DFT (r2SCAN) gives La2Rh4Ge3P (P-4m2) a cell volume per atom of 18 A^3/atom. DFT (r2SCAN) gives SmMnSbO (P4/nmm) a cell volume per atom of 20 A^3/atom. DFT (r2SCAN) predicts that tetragonal AuRuCa$_{2}$N (P4/mmm) has a cell volume per atom of 19 A^3/atom. DFT (r2SCAN) gives CaMg7Al5 (Imm2) a cell volume per atom of 21 A^3/atom.